AlSn2Ti5 in I4/mcm
functional: DFT (r2SCAN)
Sn 5p orbital occupancy per atom: 3.2
occupied Sn 5p band centre relative to EF: -2.85 eV

Rh2SnY in P6_3/mmc
functional: DFT (r2SCAN)
ρλ along the worst axis: 23.0 ×10⁻¹⁶ Ω m²

Hf6CuIn2 in P-62m
functional: DFT (r2SCAN)
average Hf Bader charge: 0.83 e
average Cu Bader charge: -1.98 e
average In Bader charge: -1.50 e

AlTa6C3S6 in C2/m
functional: DFT (r2SCAN)
formation energy: -1.03 eV atom⁻¹